β-gallium sesquioxide [C2/m, no. 12], Zn in an interstitial position, q = +2, n_def = 1 × 10²⁰ cm⁻³, no scattering by free carriers by PBEsol (partly with r2SCAN force constants) + T-matrix and Boltzmann transport (remark: the same calculation in r2SCAN missed its lab check on dopants that give free carriers; the defect's scattering is probably a little low) -> mean phonon-defect scattering rate τ⁻¹ at a frequency of 1.5 THz 9.8 ns⁻¹, mean phonon-defect scattering rate τ⁻¹ at a frequency of 2 THz 67 ns⁻¹, mean phonon-defect scattering rate τ⁻¹ at a frequency of 3 THz 160 ns⁻¹, mean phonon-defect scattering rate τ⁻¹ at a frequency of 4 THz 150 ns⁻¹, mean phonon-defect scattering rate τ⁻¹ at a frequency of 6 THz 150 ns⁻¹
IGZO [R3m, no. 160], Mg dopant on a Zn site, ordered host, 1×10²⁰ defects per cm³ in charge state 0 by r2SCAN + T-matrix and Boltzmann transport (remark: this method missed its lab check; the real, disordered material conducts heat much less well) -> mean phonon-defect scattering rate τ⁻¹ at a frequency of 1 THz 0.050 ns⁻¹, mean phonon-defect scattering rate τ⁻¹ at a frequency of 1.5 THz 0.33 ns⁻¹
4H-carborundum [P6_3mc, no. 186], Ga dopant on a C site, 4H phase, C h-site, charge state 0, spin moment 1 μB per defect, defect density 1e20 cm^-3 by r2SCAN + T-matrix and Boltzmann transport (remark: this method missed its lab check; leaves out scattering by the defect's spin or reorientation; rough, as its electronic state depends on the k-points) -> mean phonon-defect scattering rate τ⁻¹ at a frequency of 2 THz 2.4 ns⁻¹, mean phonon-defect scattering rate τ⁻¹ at a frequency of 3 THz 22 ns⁻¹, mean phonon-defect scattering rate τ⁻¹ at a frequency of 4 THz 270 ns⁻¹, mean phonon-defect scattering rate τ⁻¹ at a frequency of 6 THz 230 ns⁻¹, mean phonon-defect scattering rate τ⁻¹ at a frequency of 8 THz 200 ns⁻¹, mean phonon-defect scattering rate τ⁻¹ at a frequency of 12 THz 140 ns⁻¹